Computed values

We ran PBE+D3(BJ) on greenockite (CdS) and found that its calculated min. direct gap is 1.351 eV. In the lab, it shows a band gap of 2.42 eV (wurtzite, at Γ). We ran DFT-r2SCAN on AlB₃N₂As₂ (Imm2) and found that its ρ_calc is 3.151 g/cm³, its average nearest-neighbour interatomic distance is 1.763 angstrom, its lattice constant a is 3.073 angstrom, its unit-cell parameter b is 16.61 angstrom, its unit-cell parameter c is 4.901 angstrom and its mean interatomic distance between arsenic and its 3 nearest neighbouring atoms is 1.952 angstrom. We ran DFT-PBE on the (101̄0) surface plane of InAl₂ (P3̄m1) (t_film = 10.6 Å) and found that its E_surf is 0.36 J/m². When Ag (R3̄m) is calculated with rev-vdW-DF2, the calculated E_g is 0.00 eV. Experiment gives Ag (phase not stated) a band gap of 0 eV (a metal, no gap). We ran DFT-PBEsol on a two-dimensional structure of BN (P6̄m2) (3L) and found that its m_e* is 0.52 m₀. We ran SevenNet-0+D3(BJ) (machine-learned potential) on a neutral N monovacancy (v_N) (next to 4 Nb and 2 V) in Nb₂VN₃ (Pmn2₁) (pure-element reservoirs, 24-atom supercell) and found that its formation energy is 2.92 eV. We ran DFT-PBE on a neutral N vacancy in MoN (P63/mmc) (32-atom cell) and found that its density of states within about 0.4 eV of the Fermi energy is 0.437 states/eV per atom. When ordered Ge₀.₅Si₀.₅O₂ (C222₁) is calculated with MACE-MPA-0 (machine-learned potential), the maximum phonon frequency at Γ (simulation cell) is 1064 cm^-1. When a B-for-N substitution (B_N) (site 1 of 3) in Ti₆CN₅ (P1̄) (1/10 substitution) is calculated with DFT-PBEsol, the substitutional energy is 2.78 eV. We ran DFT (LDA) on a neutral Te interstitial (Teᵢ) in hexagonal MoTe₂ (24 atoms/cell) (remark: doubtful) and found that its net magnetic moment of the simulation cell (spin only) is 0.002 Bohr magnetons and its largest on-site spin moment is 0.000 Bohr magnetons. We ran HSEsol on Zn2HgSeTe2 (P3m1) and found that its calculated widest band gap in the vicinity of the Fermi level is 0.544 eV and its calculated energy of the lowest unoccupied state relative to the highest occupied state is 0.544 eV. We ran PW91 on the (101) surface plane of MnSi₂ (I4/mcm) (t_film = 3.6 Å) (remark: doubtful) and found that its density of states within about 0.2 eV of the Fermi energy is 0.832 states/eV per atom. When ordered In₀.₅Ga₀.₅Te (P6̄m2) is calculated with rev-vdW-DF2, the bulk modulus is 23 GPa. When a Br-for-Se substitution (Br_Se) in NbWSe₂Te₂ (P6̄m2) (1/8 substitution) is calculated with PBE+D3(BJ), the substitutional energy is 0.93 eV. When a Pb-for-Ti substitution (Pb_Ti) (site 3 of 3) in HfTi₅N₆ (P2/m) (20% Pb-doped) is calculated with DFT (LDA), the density of states within about 0.4 eV of the Fermi energy is 0.345 states/eV per atom. We ran DFT-PBEsol on the (110) surface of K (Im-3m) (11.1 Å film) and found that its density of states within about 0.2 eV of the Fermi energy is 0.817 states/eV per atom. We ran DFT-PBEsol on the (112̄0) surface plane of CrFeTe₂ (P3̄m1) (t_film = 4.0 Å) and found that its density of states within about 0.2 eV of the Fermi energy is 1.318 states/eV per atom, its degree of spin polarisation around E_F is -29.40 % and its largest on-site spin moment is 2.788 Bohr magnetons. We ran revPBE+D3(BJ) on a P-for-Si substitution (P_Si) (site 1 of 5) in SnSi₅C₆ (P3m1) (1/15 substitution) (remark: doubtful: it includes the strain energy of another functional's geometry) and found that its substitutional energy is 1.76 eV. When the (110) surface of Ti2CN (P4/mmm) (6.4 Å film) is calculated with optB88-vdW, the work function φ is 3.85 eV. When the (100) surface of Pt3Se4Te2 (C2/m) (13.4 Å film) is calculated with DFT-PBE, the average nearest-neighbour interatomic distance is 2.543 angstrom, the film thickness (nucleus to nucleus) is 12.26 angstrom and the shortest nearest-neighbor distance is 2.445 angstrom. When Ca₂CrMoO₈ (I4̄m2) is calculated with DFT-PBE (remark: doubtful), the orientationally averaged effective hole mass (harmonic average) is 8.292 m₀ and the ΔH_mix relative to CaCrO₄ (I41/amd) and CaMoO₄ (I41/amd) is 0.101 meV per atom. We ran DFT-PBE on the (010) surface of Ru2NiAl3 (Cmmm) (6.2 Å film) and found that its calculated E_g is 0.00 eV. When CoRh₃Ag₂Cu₂ (P1) is calculated with MACE-MPA-0 (machine-learned potential), the cell volume per atom is 14.3 Å³/atom. We ran DFT-PBE on LuZrPt₂Au₂ (Cm) and found that its cell volume per atom is 18.9 Å³/atom. When a neutral C-on-Si antisite defect (C_Si) (site 3 of 4) in TaSi₄C₅ (P3m1) (pure-element reservoirs, 40-atom supercell) is calculated with MS2 (remark: doubtful: it includes the strain energy of another functional's geometry), the formation energy is 4.09 eV. When PtPdSi (P6̄2m) is calculated with PET-OMAD-S (machine-learned potential), the enthalpy of formation is -0.77 eV/atom. When a neutral Sn monovacancy (V_Sn) in HfZrSnSe₆ (P3m1) (pure-element reservoirs, 36-atom supercell) is calculated with r²SCAN+D3(BJ), the formation energy is 4.91 eV. We ran DFT-PBE on the (100) surface plane of ordered PdGe₀.₅Si₀.₅ (Pmn2₁) (t_film = 3.4 Å) and found that its density of states within about 0.2 eV of the Fermi energy is 0.427 states/eV per atom. When Te substituting for P (4-fold site) in Au2P3 (C2/m) (16.7% Te) is calculated with rev-vdW-DF2, the calculated energy of the lowest unoccupied state relative to the highest occupied state is 0.000 eV. We ran DFT-PBE on the (001) surface plane of diamond cubic Sn (5.0 Å slab, dangling bonds saturated with H) and found that its electron affinity is 3.92 eV. We ran DFT-PBE on a Sb-for-Si substitution (Sb_Si) in 3C-SiC (F4̄3m) (1/16 substitution) (remark: doubtful) and found that its substitutional energy is 4.12 eV. When the (100) surface of W2Mo3 (C2/m) (6.4 Å film) is calculated with DFT-PBE (remark: doubtful: it includes the strain energy of another functional's geometry), the E_surf is 3.23 J/m².